DFT results

Task: estimate the rev-vdW-DF2//r²SCAN+rVV10 result for the reaction CH3* + H* → CH4(g) (recombinative desorption) at two neighbouring top atoms (Si-CH3 and Si-H) on Si(111) (rest of the surface covered with H) (calculated in a cell of 1.15 square nanometers) (remark: r2SCAN+rVV10 missed its lab check on barriers; a state with two lone dangling bonds may have a lower, spin-polarized form).
Answer: barrier height ΔE‡ 2.92 eV and Ea,rev (from adsorbed products) 0.89 eV

Task: estimate the HSE06-D3(BJ)//r²SCAN+rVV10 with a CCSD(T) cluster correction result for the etch step (*N)2(*NH)Si(OH) + HF(g) → (*N)2SiF(OH)···*NH2 (HF adding across the Si-N back bond (to *NH), with a neighbouring group of the surface as the proton's relay) on β-Si3N4(0001) with 6.0 OH and 6.0 NH per nm² (1.50 nm² cell) (remark: r2SCAN+rVV10 missed its lab check on barriers; the surface is metastable, as it has a lower form).
Answer: activation energy Ea with respect to the adsorbed reactant state 1.14 eV, transition state energy ETS referenced to the free reactants 0.75 eV and activation energy of the reverse reaction 0.23 eV

Task: estimate the HSE06-D3(BJ)//r²SCAN+rVV10 result for the etch step (*Ge)GeCl3 + Cl(g) → *Ge• + GeCl4(g) (Cl• breaking the last Ge-Ge back bond; once the site has reacted with 2 Cl2) on Ge(100)-(2×1), with one Cl on each dimer atom (1.28 nm² cell) (remark: this method missed its lab check on barriers; includes the strain of a crowded layer; semilocal DFT tends to lower or remove radicals' barriers).
Answer: energy barrier from the adsorbed state 0.42 eV, Ea,rev (from the adsorbed products) 3.63 eV and highest overall barrier between any state and a later state, with the desorption step counted 0.43 eV

Q: What does rev-vdW-DF2//r²SCAN+rVV10 give for the etch step (*O)3SiF + HF(g) → (*O)2SiF2 + *OH (HF breaking the Si-O back bond, with a neighbouring group of the surface as the proton's relay) on amorphous SiO2 with an OH coverage of 4.1 nm⁻² (site with one Si atom initially bonded to one F (1.58 Å) and three O (1.60, 1.61, 1.63 Å), 1.45 nm² surface cell) (remark: r2SCAN+rVV10 missed its lab check on barriers; one patch of a glass that a learned potential made; one site of one small amorphous model; the reference surface relaxed to a lower form; the surface is metastable, as it has a lower form)?
A: The energy barrier from the adsorbed state is 0.82 eV, the apparent activation barrier relative to the separated reactants is 0.29 eV and the Ea,rev is 1.62 eV.